Calculated properties

Compound; Space group; System; Theory; Density of states within about 0.4 eV of the Fermi energy [states/eV per atom]
CaLaPd5P2; P4/mmm; strontium at the calcium position, 1/4 substitution; HSE06 hybrid DFT; 0.171